Calculated properties

Task: estimate the HSE06 result for Ge substituting for Si in Cu2HgSiS3Te [Cm] (1 in 4).
Answer: calculated widest gap near the Fermi level 1.168 eV and calculated gap between filled and empty levels 1.168 eV

Q: What does r2SCAN give for Mo substituting for Ti in γ-TiAl [P4/mmm] (1 in 16)?
A: The density of states within about 0.4 eV of the Fermi level is 0.765 states/eV per atom.

Task: estimate the r2SCAN result for the Cu_Pt^{0} defect (next to 4 Cu and 8 Pt) in Pt3Cu2 intermetallic [P4/m] (cell size N_atoms = 30).
Answer: mean outward shift of the defect site's first shell of neighbours -0.032 Å and largest shift of a host atom 0.050 Å

Task: estimate the r2SCAN+D3(BJ) result for the Te_i^{0} defect in Sb1 Te2 Ti2 [R-3m] (cell size N_atoms = 35).
Answer: largest shift of a host atom 2.665 Å

Task: estimate the PBEsol result for the In_Al defect in LaAg3Al2 intermetallic [P6/mmm] (sublattice concentration 1/12).
Answer: density of states within about 0.4 eV of the Fermi level 0.577 states/eV per atom

Task: estimate the r2SCAN result for the cadmium tin zinc telluride CdSnZn2Te4 [I-4].
Answer: formation energy -0.37 eV/atom

Q: What does PBEsol give for a Cl1 Ni1 O3 Sr2(1 0 0) slab [P4/nmm] (thickness t = 5.7 Å)?
A: The magnetic moment is 0.19 μB/atom.

Q: What does MS1 give for Ta2Pd intermetallic [P4/nmm]?
A: The density of states within about 0.2 eV of the Fermi level is 0.798 states/eV per atom.